MoSi2-type Zr2Cu was studied in r²SCAN, where its Fermi-level DOS projected onto Zr 4d orbitals (per eV per Zr atom) equals 0.55 and its Fermi-level DOS projected onto Cu 3d orbitals (per eV per Cu atom) equals 0.085.
Within r²SCAN, Mg2AuIn (P4/mmm) is found to have a calculated band gap including spin-orbit coupling of 0.00 eV.
MnFeSn4 (I422) was studied in r²SCAN, where its plasma frequency ω_p equals 3.02 eV, its RMS Fermi velocity equals 3.87 ×10⁵ m/s, its product of resistivity and mean free path equals 23.3 ×10⁻¹⁶ Ω m², its lowest Drude plasma frequency equals 2.81 eV, its maximum Drude plasma frequency equals 3.41 eV and its best-axis ρλ equals 19.2 ×10⁻¹⁶ Ω m².
Na3Ba7Pt2 (Cmmm) was studied in r²SCAN, where its reflectivity at 450 nm equals 28 %, its reflectivity at 550 nm equals 53 %, its reflectivity at 633 nm equals 63 % and its reflectivity at 650 nm equals 64 %.
LaMn2AmO6 (Pmc21) was studied in r2SCAN+U, where its Am 6d orbital occupancy per atom equals 1.2, its occupied Am 6d band center relative to the valence band maximum equals -4.37 eV, its Am 5f orbital occupancy per atom equals 6.2, its occupied Am 5f band center relative to the valence band maximum equals -0.58 eV, its O 2p orbital occupancy per atom equals 4.9 and its occupied O 2p band center relative to the valence band maximum equals -3.77 eV.
NpTiI6 (P-31m) was studied in HSE06, where its calculated lowest direct bandgap equals 2.22 eV.
Within r²SCAN, Zr4V2Zn3C3 (C2/c) is found to have a Fermi-level DOS projected onto Zr 4d orbitals (per eV per Zr atom) of 0.58, a Fermi-level DOS projected onto V 3d orbitals (per eV per V atom) of 1.08, a Fermi-level DOS projected onto Zn 3d orbitals (per eV per Zn atom) of 0.016 and a Fermi-level DOS projected onto C 2p orbitals (per eV per C atom) of 0.092.
ZrCo4Sn (F-43m) was studied in r²SCAN, where its atomic volume equals 14 Å³ per atom.
Tl2Au4S3 (Pmmn) was studied in r²SCAN, where its electron DOS effective mass equals 0.40 mₑ, its effective density of states for electrons at T = 300 K equals 6.5e+18 cm⁻³, its energy separation between the two lowest conduction bands equals 0.11 eV, its effective mass of a hole (m*_h) equals 0.40 mₑ, its hole DOS mass m_dh equals 0.47 mₑ and its effective density of states in the valence band at 300 K equals 8e+18 cm⁻³.
Within r²SCAN, YFe4Sb2 (P42/mnm) is found to have a Fermi-level DOS projected onto Y 4d orbitals (per eV per Y atom) of 0.48, a Fermi-level DOS projected onto Fe 3d orbitals (per eV per Fe atom) of 0.69, a Fermi-level DOS projected onto Sb 5s orbitals (per eV per Sb atom) of 0.012 and a Fermi-level DOS projected onto Sb 5p orbitals (per eV per Sb atom) of 0.16.
Ca2CdBiP (Cmc2_1) was studied in r2SCAN+rVV10, where its formation enthalpy equals -0.9 eV atom⁻¹.
orthorhombic GeS (Pnma) was studied in r2SCAN+rVV10, where its elastic constant C44 equals 42.5 GPa, its elastic constant C55 equals 19.2 GPa and its elastic constant C66 equals 24.6 GPa.
Ca2HfSnN4 (P2/m) was studied in r²SCAN, where its formation enthalpy equals -1.2 eV atom⁻¹.
Within r²SCAN, Sc6IrGa2 (Immm) is found to have a magnetic moment of 0.0 Bohr magnetons per atom.
EuSbO2Br (Cmcm) was studied in r²SCAN, where its average Eu Bader charge equals 1.60 e, its average Sb Bader charge equals 1.87 e, its average O Bader charge equals -1.34 e and its average Br Bader charge equals -0.79 e.
Ba2In2As2P (C2/m) was studied in r2SCAN+rVV10, where its NN In–P separation equals 2.58 Å, its NN In–As separation equals 2.66 Å and its NN Ba–P separation equals 3.20 Å.
TiV2AuN (P4/mmm) was studied in r²SCAN, where its Ti 3d orbital occupancy per atom equals 2.8, its E_F-referenced center of mass of the occupied Ti 3d partial DOS equals -2.47 eV, its V 3d orbital occupancy per atom equals 3.8, its E_F-referenced center of mass of the occupied V 3d partial DOS equals -2.03 eV, its Au 5d orbital occupancy per atom equals 9.5 and its E_F-referenced center of mass of the occupied Au 5d partial DOS equals -5.37 eV.
K2PdF4 (C2/m) was studied in r²SCAN, where its shear modulus μ equals 12.8 GPa, its elastic modulus equals 33.8 GPa, its Poisson's ratio (μ) equals 0.32, its crystallographic density D_x equals 3.61 g/cm³, its hydrostatic bulk modulus equals 28.9 GPa and its A_U equals 1.1.
Ca2CuO2I (R-3m) was studied in r²SCAN, where its m_h* (ab plane) equals 1.8 mₑ and its effective hole mass along the crystallographic c axis equals 3.2 mₑ.
Mn2IrS6 (P-1) was studied in r2SCAN+rVV10, where its effective mass m_n* for electrons 6° away from the a axis equals 1.0 mₑ and its electron effective mass along an axis tilted 6 degrees from [111] equals 1.8 mₑ.
Fe5Co6Si (Immm) was studied in r²SCAN, where its incompressibility equals 204 GPa.
Ba2Pd3AuBi4 (P-4m2) was studied in r2SCAN+rVV10, where its main component V_zz of the EFG tensor at Ba equals -1.02 ×10²¹ V/m², its Ba quadrupolar asymmetry parameter η_Q equals 0.58, its absolute value of the nuclear quadrupole coupling constant of barium equals 5.84 MHz and its highest zero-field quadrupole resonance frequency of the Ba nuclei equals 3.08 MHz.
Within r2SCAN+U, Cr2O5 (P2_12_12_1) is found to have a formation enthalpy of -1.7 eV atom⁻¹.
Within r²SCAN, RbScF4 (Cmcm) is found to have a Rb 4p orbital occupancy per atom of 6.0, an occupied Rb 4p band center relative to the valence band maximum of -6.34 eV, a Sc 3d orbital occupancy per atom of 1.0, an occupied Sc 3d band center relative to the valence band maximum of -2.03 eV, a F 2p orbital occupancy per atom of 5.6 and an occupied F 2p band center relative to the valence band maximum of -1.27 eV.